Simulation summary

| crystal | symmetry | case | method | remark | result |
|---|---|---|---|---|---|
| RbMn4O8 | Cm, #8 | - | DFT-r2SCAN | - | modulus of rigidity (G) 55 GPa; tensile modulus 146 GPa |
| FeTlAlH6 | C2/m | (110) surface, another cut, no spin | r2SCAN+rVV10 | perhaps lowered by a distortion | surface energy γ 0.39 J m-2 |